## Be₄CuPt (F4̄3m, No. 216)
MS2 results
ΔHf: -0.4 eV atom⁻¹

## Nb₂Ca₄O₉ (P3̄c1, No. 165)
r²SCAN results
shear modulus: 53 GPa
modulus of elasticity: 141 GPa

## ZrSc₄N₅ (Cmmm, No. 65)
RPBE results
DFT-RPBE adsorption energy E_ads of H: 0.27 eV

## Rh3PdBe3 (I4mm)
r²SCAN results
ΔHf: -0.5 eV atom⁻¹

## GaIr₂Ta₂Sb (I4̄2d, No. 122), (2 1 3)-oriented surface
r2SCAN+rVV10 results
remark: may be polar
surface energy γ: 2.5 J m-2

## Sc₂CsSbTe₂ (P3̄m1, No. 164)
r²SCAN results
mass per unit volume: 5.13 g cm⁻³
energy of cohesion: 3.98 eV atom⁻¹

## W₂Mg₅N₇ (P1̄, No. 2)
r²SCAN results
net spin moment: 0.0 μB/atom

## La2SnOS4 (Pbam)
r2SCAN+rVV10 results
mass per unit volume: 5.49 g cm⁻³
energy of cohesion: 5.45 eV atom⁻¹

## HgAl2S4 (I-4)
r2SCAN+rVV10 results
ΔHf: -1.0 eV atom⁻¹

## GaPt₂Fe₃ (Immm, No. 71)
r²SCAN results
mean atomic volume: 14 Å³ per atom

## Mo₇RuIn₁₆O₄₈ (Cmmm, No. 65)
r2SCANh results
theoretical E_gap: 1.2 eV

## Ga₂InSe₃ (P3̄1m, No. 162)
vdW-DF3-opt2 results
mean atomic volume: 27 Å³ per atom